compound & symmetry & functional & result \\
\hline
La4AsPSe2 & #10 & r2SCAN+rVV10 & DOS(EF) 0.40 per eV per atom \\
Pu2PaLi3S6 & #12 & r2SCAN meta-GGA & protactinium 6d occupation number per atom 2.5; protactinium 5f occupation number per atom 1.8; occupied Pa 5f band center relative to the Fermi level -1.59 eV; plutonium 6d occupation number per atom 1.9; plutonium 5f occupation number per atom 5.5; occupied Pu 5f band center relative to the Fermi level -0.92 eV \\
CoFe2 & #164 & r2SCAN meta-GGA & atomic volume 11.5 Å3/atom \\
RhCo5 & #12 & r2SCAN meta-GGA & formation energy 0.00 eV atom⁻¹ \\